Calculated properties

formula & system & method & remark & hafnium partial atomic charge (IAO scheme, ground state) [e] \\
\hline
all-amorphous HfO2-on-Al2O3 stack & Hf atom (bonded to 7 O at 2.03 to 2.40 Å; 0.6 Å into the amorphous HfO2 from the interface) in a stack & HSE06 hybrid DFT & one small model of the interface & 1.58 \\
all-amorphous HfO2-on-SiO2 stack & Hf atom (bonded to 6 O at 1.94 to 2.27 Å; 3.5 Å from the defect's centre; 1.2 Å into the amorphous HfO2 from the interface) at interstitial H (charge +1; 4.6 Å into the amorphous HfO2 from the interface) in a stack & HSE06 hybrid DFT & one small model of the interface & 1.62 \\